Simulation summary

Calculations on rock-salt beryllium monoxide with DFT-r2SCAN yield a bulk modulus B_0 of 262 GPa. As measured, BeO (P63mc) has a bulk modulus of 214 GPa (ultrasonics).